Computed values

With RPBE ΔSCF on r2SCAN+rVV10 geometries, we obtain for a C atom (in CO; bonded to O, and to 3 Pt of the surface; one of 2 alike) of the adsorbed product of the step Co(C5H5)(CO)* → Co(C5H5)* + CO* (earlier: CoCp(CO)2 dissociates at its bond to CO) on bare Pt(111) slab (adsorbed at an areal density of 0.94/nm²) (remark: its lab check passed, but had no case like this; the program warned about the relaxation's electronic state; the product may have lower forms) a core-level C 1s binding energy (from the Fermi level, calibrated to one measured line) of 285.71 eV.
Calculations on a C atom (in C8H24N4Ta; bonded to 3 H and N; one of 8 alike) of the adsorbed product of the step Ta(NMe2)5 → Ta(NMe2)4* + NMe2* on bare Ge(100), with buckled dimers (p(2×2)) (coverage 0.78 per nm²) with PBEsol ΔSCF on r2SCAN+rVV10 geometries (remark: its lab check passed, but had no case like this; the product may have lower forms) yield a core-level C 1s binding energy (from the vacuum level of the adsorbate-free surface, calibrated to one measured line) of 290.66 eV.
Calculations on a C atom (in C8H20N2Ti; bonded to 3 H and C; one of 4 alike) of the adsorbed product of the step O-H* + O-Ti(NEt2)3* → (O)2Ti(NEt2)2* + HNEt2 (earlier: Ti(NEt2)4 binds at O-H and loses NEt2 as HNEt2) on (001)-oriented anatase TiO2 after surface hydroxylation (4.7 × 10¹⁴ terminal OH groups/cm²) (adsorbed at an areal density of 0.78/nm²) with HSE06 ΔSCF on r2SCAN+rVV10 geometries (remark: its lab check passed, but had no case like this; the real surface's full reconstruction is left out; the product may have lower forms) yield a core-level C 1s binding energy (from the vacuum level of the adsorbate-free surface, calibrated to one measured line) of 290.22 eV.
With PBEsol ΔSCF on r2SCAN+rVV10 geometries, we obtain for a C atom (bonded to H and 2 C, and to Si of the surface) of intact adsorbed Ru(EtCp)2 on pristine β-Si3N4(0001) (adsorbed at an areal density of 0.67/nm²) (remark: its lab check passed, but had no case like this; the surface is metastable, as it has a lower form; partly dissociated, with a bond stretched by over 18%) a core-level C 1s binding energy (from the vacuum level of the adsorbate-free surface, calibrated to one measured line) of 289.68 eV.
With r2SCAN ΔSCF on r2SCAN+rVV10 geometries, we obtain for a C atom (bonded to H, 2 C and Ru; C-C 1.42 to 1.44 Å, C-Ru 2.24 Å; one of 5 alike) of intact adsorbed RuCp2 on bare Ir(111) slab (adsorbed at an areal density of 0.98/nm²) (remark: its lab check passed, but had no case like this; partly dissociated, with a bond stretched by over 18%; at best metastable, as a reacted form is lower; a charge-transfer final state, so the main line may lie higher) a core-level C 1s binding energy (from the Fermi level, calibrated to one measured line) of 284.56 eV.
With HSE06 ΔSCF on r2SCAN+rVV10 geometries, we obtain for a C atom (bonded to 3 H and N; C-N 1.45 Å; one of 3 alike) of intact adsorbed Hf(NEtMe)4 on SiO2 (amorphous, 4.1 surface F per nm²) (adsorbed at an areal density of 0.69/nm²) (remark: its lab check passed, but had no case like this; one small patch, and a learned potential made the glass; the surface is metastable, as it has a lower form) a core-level C 1s binding energy (from the vacuum level of the adsorbate-free surface, calibrated to one measured line) of 291.35 eV.
Calculations on a C atom (in C12H33HfN4; bonded to 2 H, N and C; C-N 1.45 Å, C-C 1.52 Å; one of 3 alike) of reacted Hf(NEtMe)4 (turned into C12H33HfN4 (with H from the slab, on O)) on a-HfO2 with OH coverage of 6.7 nm⁻² (adsorbed at an areal density of 0.42/nm²) with r2SCAN ΔSCF on r2SCAN+rVV10 geometries (remark: its lab check passed, but had no case like this; one small patch, and a learned potential made the glass; other products may be lower) yield a core-level C 1s binding energy (from the vacuum level of the adsorbate-free surface, calibrated to one measured line) of 289.92 eV.
Calculations on a C atom (in C3HCoNO4; bonded to O and Co; one of 3 alike) of reacted Co(CO)3(NO) (turned into C3HCoNO4 (with H from the slab, on Si)) on Si(100)-2×1 surface saturated with H–Si–Si–OH dimers, all oriented the same way within a row (adsorbed at an areal density of 0.85/nm²) with PBEsol ΔSCF on r2SCAN+rVV10 geometries (remark: its lab check passed, but had no case like this; the surface is metastable, as it has a lower form; other products may be lower; less sure, as electrons probably drifted into a level that the hole pulls down) yield a core-level C 1s binding energy (from the vacuum level of the adsorbate-free surface, calibrated to one measured line) of 291.32 eV.
Calculations on a C atom (in a molecule with no bond to the surface; bonded to 3 H and Pt; one of 3 alike) of intact adsorbed Pt(MeCp)Me3 on hydroxylated α-Al2O3 (0001) facet with bridge-bonded OH at a surface concentration of 15.3/nm² (adsorbed at an areal density of 0.73/nm²) with r2SCAN ΔSCF on r2SCAN+rVV10 geometries (remark: its lab check passed, but had no case like this) yield a core-level C 1s binding energy (from the vacuum level of the adsorbate-free surface, calibrated to one measured line) of 288.62 eV.
Calculations on a C atom (in C4H12HfN2; bonded to 3 H and N; C-N 1.44 Å) of the adsorbed product of the step Hf(NMe2)3* → Hf(NMe2)2* + NMe2* (earlier: Hf(NMe2)4 dissociates at its bond to NMe2) on pristine TiN(100) (adsorbed at an areal density of 0.86/nm²) with PBEsol ΔSCF on r2SCAN+rVV10 geometries (remark: its lab check passed, but had no case like this; the program warned about the relaxation's electronic state; the product may have lower forms; the hole is probably overscreened in this small cell) yield a core-level C 1s binding energy (from the Fermi level, calibrated to one measured line) of 286.25 eV.
Calculations on a C atom (bonded to 2 H, O and C) of intact adsorbed EtOH on pristine wurtzite ZnO(10-10) (adsorbed at an areal density of 0.75/nm²) with PBEsol ΔSCF on r2SCAN+rVV10 geometries yield a core-level C 1s binding energy (from the vacuum level of the adsorbate-free surface, calibrated to one measured line) of 291.95 eV.
With r2SCAN ΔSCF on r2SCAN+rVV10 geometries, we obtain for a C atom (in C5H14NSi; bonded to 3 H and Si; one of 3 alike) of reacted SiMe3(NMe2) (split into C5H14NSi (on Ti) and H (on Ti)) on bare Ti(0001) slab (adsorbed at an areal density of 0.84/nm²) (remark: its lab check passed, but had no case like this; other products may be lower; the hole is probably overscreened in this small cell; a charge-transfer final state, so the main line may lie higher) a core-level C 1s binding energy (from the Fermi level, calibrated to one measured line) of 285.29 eV.
With PBEsol ΔSCF on r2SCAN+rVV10 geometries, we obtain for a C atom (in C12H31MoN4, which has no bond to the surface; bonded to 3 H and N; C-N 1.48 Å; one of 3 alike) of reacted Mo(NtBu)2(NMe2)2 (turned into C12H31MoN4 (with H from the slab, with no bond to the surface)) on Ru(0001) with 1 ML of H in fcc sites (adsorbed at an areal density of 0.63/nm²) (remark: its lab check passed, but had no case like this; other products may be lower; a charge-transfer final state, so the main line may lie higher) a core-level C 1s binding energy (from the Fermi level, calibrated to one measured line) of 286.41 eV.
Calculations on a C atom (in C12H30MoN4; bonded to N and 3 C; one of 2 alike) of reacted Mo(NtBu)2(NMe2)2 (split into C10H24MoN3 (on W) and C2H6N (on W)) on bare W(110) slab (adsorbed at an areal density of 0.67/nm²) with PBEsol ΔSCF on r2SCAN+rVV10 geometries (remark: its lab check passed, but had no case like this; other products may be lower) yield a core-level C 1s binding energy (from the Fermi level, calibrated to one measured line) of 285.94 eV.
Calculations on a C atom (bonded to H and 2 C, and to 2 Ta of the surface; C-C 1.50 Å, C-surface Ta 2.37 to 2.45 Å) of intact adsorbed pyridine on bare Ta(110) slab (adsorbed at an areal density of 0.81/nm²) with r2SCAN ΔSCF on r2SCAN+rVV10 geometries (remark: its lab check passed, but had no case like this) yield a core-level C 1s binding energy (from the Fermi level, calibrated to one measured line) of 284.14 eV.
With PBEsol ΔSCF on r2SCAN+rVV10 geometries, we obtain for a C atom (in C4H10Al; bonded to 3 H and C; one of 2 alike) of reacted AlEt3 (split into C4H10AlCl (with Cl from the slab, with no bond to the surface) and C2H5 (on Si)) on Si0.5Ge0.5(100)-(2×1), with one Cl on each dimer atom (coverage 0.82 per nm²) (remark: its lab check passed, but had no case like this; one random arrangement of the alloy; other products may be lower) a core-level C 1s binding energy (from the vacuum level of the adsorbate-free surface, calibrated to one measured line) of 289.18 eV.
Calculations on a C atom (in C3H8N; bonded to 3 H and N) of reacted Ti(NEtMe)4 (split into C9H24N3Ti (on Si and Ti) and C3H8N (on Ti)) on bare C54-phase TiSi2(001) (adsorbed at an areal density of 0.64/nm²) with r2SCAN ΔSCF on r2SCAN+rVV10 geometries (remark: its lab check passed, but had no case like this; the thin slab distorts; the surface is metastable, as it has a lower form; other products may be lower) yield a core-level C 1s binding energy (from the Fermi level, calibrated to one measured line) of 285.25 eV.
Calculations on a C atom (bonded to 3 H and Ga, and to Ta of the surface; one of 2 alike) of intact adsorbed GaMe3 on clean c-TaN(100) with a distorted structure (adsorbed at an areal density of 0.65/nm²) with r2SCAN ΔSCF on r2SCAN+rVV10 geometries (remark: its lab check passed, but had no case like this; the thin slab distorts; the surface is metastable, as it has a lower form; the slab is probably too thin, so it may be 0.4 eV off) yield a core-level C 1s binding energy (from the Fermi level, calibrated to one measured line) of 284.81 eV.
With PBEsol ΔSCF on r2SCAN+rVV10 geometries, we obtain for a C atom (in C9H24N3Zr; bonded to 3 H and C; one of 3 alike) of the adsorbed product of the step O-H* + Zr(NEtMe)4 → O-Zr(NEtMe)3* + HNEtMe on hydroxylated monoclinic ZrO2(001) surface (7.5 bridging OH/nm²) (adsorbed at an areal density of 0.93/nm²) (remark: its lab check passed, but had no case like this; the product may have lower forms) a core-level C 1s binding energy (from the vacuum level of the adsorbate-free surface, calibrated to one measured line) of 289.59 eV.
With PBEsol ΔSCF on r2SCAN+rVV10 geometries, we obtain for a C atom (bonded to 3 H and N; one of 4 alike) of intact adsorbed Hf(NEtMe)4 on Mo(110) with half a monolayer of O adsorbed at three-fold hollows in a (2×1) pattern (adsorbed at an areal density of 0.55/nm²) (remark: its lab check passed, but had no case like this; at best metastable, as a reacted form is lower) a core-level C 1s binding energy (from the Fermi level, calibrated to one measured line) of 284.92 eV.
Calculations on a C atom (in C8H23N2Si; bonded to 3 H and C; one of 4 alike) of reacted SiH2(NEt2)2 (turned into C8H23N2Si (with H from the slab, on Ga and O)) on a-InGaZnO4 with OH coverage of 6.9 nm⁻² (adsorbed at an areal density of 0.43/nm²) with HSE06 ΔSCF on r2SCAN+rVV10 geometries (remark: its lab check passed, but had no case like this; one small patch, and a learned potential made the glass; the surface is metastable, as it has a lower form; other products may be lower) yield a core-level C 1s binding energy (from the vacuum level of the adsorbate-free surface, calibrated to one measured line) of 289.89 eV.
Calculations on a C atom (in C6H7; bonded to 3 C, and to Ni of the surface) of reacted Pt(MeCp)Me3 (split into C2H6Pt (on Ni and Si), C6H7 (on Ni and Si) and CH3 (on Si)) on bare NiSi(010), in the setting Pnma, whose b is the shortest axis (coverage 0.89 per nm²) with RPBE ΔSCF on r2SCAN+rVV10 geometries (remark: its lab check passed, but had no case like this; the thin slab distorts; the surface is metastable, as it has a lower form; other products may be lower) yield a core-level C 1s binding energy (from the Fermi level, calibrated to one measured line) of 284.52 eV.
Calculations on a C atom (in C6H18HfN3; bonded to 3 H and N; one of 6 alike) of the adsorbed product of the step Hf(NMe2)4 → Hf(NMe2)3* + NMe2* on pristine InAs(110) (adsorbed at an areal density of 0.64/nm²) with HSE06 ΔSCF on r2SCAN+rVV10 geometries (remark: its lab check passed, but had no case like this; the product may have lower forms) yield a core-level C 1s binding energy (from the vacuum level of the adsorbate-free surface, calibrated to one measured line) of 290.34 eV.
With PBEsol ΔSCF on r2SCAN+rVV10 geometries, we obtain for a C atom (in CH3; bonded to 3 H, and to Au of the surface) of the adsorbed product of the step AlMe3 → AlMe2* + Me* on bare Au(111) (coverage 0.86 per nm²) (remark: its lab check passed, but had no case like this; the real surface's full reconstruction is left out; the product may have lower forms) a core-level C 1s binding energy (from the Fermi level, calibrated to one measured line) of 282.88 eV.